Calculated properties

A hydrogen-on-oxygen substitution in zinc oxide was studied in r2SCAN meta-GGA, where its Bader charge of the H atom (defect charge +1) equals -0.50 e.
Within r2SCAN meta-GGA, a hydrogen-on-carbon substitution in zinc-blende silicon carbide is found to have a Bader charge of the H atom (defect charge +3) of -0.57 e, a Bader charge of the H atom (defect charge +1) of -0.80 e and a Bader charge of the H atom (defect charge 0) of -0.81 e.
A hydrogen-on-oxygen substitution in ordered Hf0.5Zr0.5O2 in Cmmm, orthorhombic (on the 4g site with 1 Hf + 2 Zr neighbours at a mean 2.10 Å) was studied in r2SCAN meta-GGA, where its Bader charge of the H atom (defect charge +1) equals -0.68 e.
H interstitial in a stack of monoclinic ZrO2(010) between two TiN(001) electrodes with 5.5 more O per nm² (3.3 Å inside the electrode from interface 1, 9.2×10¹³ per cm²) was studied in HSE06 hybrid DFT (remark: one site in one model; only metastable here), where its Bader charge of the H atom equals -0.41 e.